First-principles data

Compound & Functional & Interfacial energy [J m⁻²] \\
\hline
TaV2 on AlGaN2(0001) & DFT (r2SCAN) & -0.24 \\
tantalum disilicide/silicon(001) Schottky contact & DFT (r2SCAN) & 1.56 \\
Pt7Cu/Ga2AsP(110) Schottky contact & DFT (r2SCAN) & -0.15 \\
RuSb/silicon(110) Schottky contact & DFT (r2SCAN) & -0.12 \\
Gd3Si5/silicon(001) Schottky contact, with Ga segregated at the interface & DFT (r2SCAN) & 1.04 \\
ditungsten boride/diamond(110) Schottky contact & DFT (r2SCAN) & 4.65 \\
VPd3 on AlN(0001) & DFT (r2SCAN) & 1.89 \\
VSn2/gallium arsenide (001) Schottky contact & DFT (r2SCAN) & 0.94 \\
calcium monosilicide/silicon(001) Schottky contact, with Ge segregated at the interface & DFT (r2SCAN) & 0.53 \\
vanadium/aluminum antimonide (001) Schottky contact & DFT (r2SCAN) & 0.53 \\
YIr2/silicon(001) Schottky contact & DFT (r2SCAN) & -0.27 \\
V2C on β-Ga2O3(001) & DFT (r2SCAN) & -0.06 \\
cobalt disilicide/3C-SiC(001) Schottky contact & DFT (r2SCAN) & 2.08 \\
hafnium dihydride/β-Ga2O3(100) Schottky contact & DFT (r2SCAN) & -3.01 \\
PdCu3/germanium(001) Schottky contact & DFT (r2SCAN) & 0.50 \\
MgLa/indium phosphide (110) Schottky contact & DFT (r2SCAN) & -2.27 \\